| crystal | space group | system | functional | result |
|---|---|---|---|---|
| sinoite (Si2N2O) | - | C substitutional on N, 1 of 12 replaced | DFT-PBEsol | length of lattice vector a 8.938 Å; b 5.549 Å; c-axis lattice parameter 4.904 Å; average nearest-neighbor distance at the 3-coordinate dopant site 1.812 Å; relative change in mean atomic volume 1.437 % |
| orthorhombic ordered SnS1.5Te0.5 | Ima2, #46 | - | DFT-PBE | length of lattice vector a 7.887 Å; b 10.78 Å; c-axis lattice parameter 7.574 Å |